First-principles data

[PBEsol ΔSCF on r2SCAN geometries] monoclinic HfO2 (space group P21/c), Nb on Hf's site next to Sr on Hf's site, charge -1, atom: Sr with 7 O at 2.28 to 2.47 Å, part of the defect (remark: such values missed their lab check, which had only other elements): ΔE_B(Sr 3d) relative to Sr_Hf (q = -2) = 0.36 eV
[PBEsol ΔSCF on r2SCAN geometries] tetragonal SrTiO3 (space group I4/mcm), Pt on Ti's site, charge 0, atom: Sr with 12 O at 2.65 to 2.88 Å and 1 Pt at 3.38 Å, 3.4 Å from the defect (remark: such values missed their lab check, which had only other elements): Sr 3d binding energy shift with respect to the pristine bulk = 0.09 eV